First-principles data

compound & case & method & remark & result \\
\hline
hydroxylated monoclinic HfO2(-111), with 2.3 terminal OH and 2.3 bridging OH per nm² & F atom (bonded to Si, and to Hf of the surface) of intact adsorbed SiMe3F, coverage 0.76 per nm² & PBEsol ΔSCF on r²SCAN+rVV10 geometries & not checked against measurements; at best metastable, as a reacted form is lower & core-level F 1s binding-energy shift (relative to F bonded to Si in gaseous SiMe3F) 0.26 eV \\
bare Ru(0001) surface & F atom (bonded to 3 Ru of the surface) of reacted SF4 (split into F3S (on Ru) and F (on Ru)), coverage 0.99 per nm² & r²SCAN ΔSCF on r²SCAN+rVV10 geometries & not checked against measurements; other products may be lower & core-level F 1s binding-energy shift (relative to F bonded to S in gaseous SF4, a mean over 4 such atoms, after adding the adsorbate-free surface's work function) -5.80 eV; initial-state part of the F 1s shift (relative to F bonded to S in gaseous SF4, a mean over 4 such atoms, after adding the adsorbate-free surface's work function) -1.68 eV; final-state (screening) part of the F 1s shift (relative to F bonded to S in gaseous SF4, a mean over 4 such atoms, after adding the adsorbate-free surface's work function) -4.12 eV \\
Si(111), with one Cl on each top Si atom & F atom (bonded to Si of the surface; F-surface Si 1.60 Å) of reacted ClF3 (split into Cl (on Si), 2 × F (on Si) and Cl2FSi (with Cl2Si from the slab, with no bond to the surface)), coverage 0.87 per nm² & r²SCAN ΔSCF on r²SCAN+rVV10 geometries & not checked against measurements; other products may be lower & core-level F 1s binding-energy shift (relative to F bonded to Cl in gaseous ClF3, a mean over 3 such atoms) -2.25 eV; initial-state part of the F 1s shift (relative to F bonded to Cl in gaseous ClF3, a mean over 3 such atoms) -0.74 eV; final-state (screening) part of the F 1s shift (relative to F bonded to Cl in gaseous ClF3, a mean over 3 such atoms) -1.51 eV \\